At the PBEsol on r2SCAN geometries level, As substituting for Pt at the unstable stacking fault for 1/6[11-2] slip on (111) in Pt (space group Fm-3m, no. 225) (remark: not checked against measurements) shows a segregation energy (on the site nearest the fault plane, negative if bound) of -0.136 eV. According to PBEsol on rescaled r2SCAN geometries (VASP), an interstitial Na atom at the (4,4) 4SSF on (0001) in SiC (space group P63mc, no. 186) (4H polytype, Zhdanov symbol read towards the Si-terminated face, charge state q = +1) (remark: not checked against measurements; uncertain by about 0.01 eV from the potential step across the fault) has a segregation energy (on the lowest site near the fault's middle, negative if bound, from the side of the polar fault on which the guest's energy is lower) of 0.125 eV. According to RPBE on r2SCAN geometries, interstitial nitrogen atom at an I₂-type stacking fault on (0001) in Os (space group P63/mmc, no. 194) (remark: not checked against measurements) has a segregation energy (on the lowest site in the fault, negative if bound) of -1.266 eV. According to DFT (r2SCAN), Co on Al's site at the antiphase boundary on (112) in NiAl (space group Pm-3m) (with a shift of 1/2[11-1]) (remark: not checked against measurements) has a segregation energy (on the site nearest the fault plane, negative if bound) of -0.592 eV.